Within r²SCAN, substitutional Rb on the Ba site (12-fold site) in Ba2CaAu (R3m, #160) (7.14% Rb-doped) is found to have a cell length a of 4.538 Å, a cell length c of 32.60 Å, a mean dopant–neighbour distance over the 12 closest atoms of 4.605 Å and an atomic volume change ΔΩ/Ω0 of 1.143 %.
The (001) surface of alpha-TeVO4 (P21/c) (12.1 Å film) was studied in PBEsol, where its net magnetic moment μ equals 0.2 μ_B/atom.
A neutral interstitial N atom in NbRh5Si (P4/mmm, #123) (28-atom supercell, elemental reference states) was studied in PET-OMat-S (machine-learned potential), where its ΔEf equals 0.4 eV.
Within PBEsol, Au2SnBi2 (010) (P2_1/m, #11) (4.3 Å thick film) (remark: doubtful) is found to have a workfunction of 4.1 eV.